DFT results

Within HSE, orthorhombic SnGe3Se3Te (space group No. 38) is found to have a longest distance from Se to its first shell of neighbours of 3.383 Å.
Within HSE, orthorhombic Mg8SeTe7 (space group No. 42) (-1.5% isotropic strain within the (100) plane) is found to have a longest distance from Se to its first shell of neighbours of 2.605 Å and a strain normal to the (100) plane of 1.405 %.
Within rev-vdW-DF2, Se3Te2 (space group Cc) (+3.6% biaxial strain in the (001) plane) is found to have a longest distance from Se to its first shell of neighbours of 2.640 Å and a strain normal to the (001) plane of -1.311 %.
Within r2SCAN+D3(BJ), monoclinic Mo3S2Se4 (space group No. 8) (+0.75% isotropic strain within the (001) plane) is found to have a longest distance from Se to its first shell of neighbours of 2.532 Å and a strain normal to the (001) plane of -0.233 %.
Within r2SCAN+D3(BJ), monoclinic V2Se3 (space group No. 12) (uniaxially strained by +0.8% along [010]) is found to have a longest distance from Se to its first shell of neighbours of 2.562 Å and a mean transverse strain of -0.162 %.
orthorhombic ReWMoNbSe8 (space group No. 25) (+0.75% isotropic strain within the (010) plane) was studied in r2SCAN+D3(BJ), where its longest distance from Se to its first shell of neighbours equals 2.578 Å and its strain normal to the (010) plane equals -0.187 %.
monoclinic Fe2TeSeS2 (space group No. 6) (+2% isotropic strain within the (100) plane) was studied in r²SCAN, where its longest distance from Se to its first shell of neighbours equals 2.584 Å and its strain normal to the (100) plane equals -1.162 %.
Within r²SCAN, orthorhombic Cu3AsS2Se2 (space group No. 42) is found to have a longest distance from Se to its first shell of neighbours of 2.418 Å.